DFT results

r2SCAN+U predicts that Ba16Co15GaO48 [P-1] has a magnetic moment of 0.1 Bohr magnetons per atom.

HSE06 hybrid DFT predicts that Ga₂TeSe₂ [Cc, No. 9] has a calculated minimum direct energy gap of 1.31 eV and a calculated band gap in the presence of spin-orbit coupling of 1.25 eV.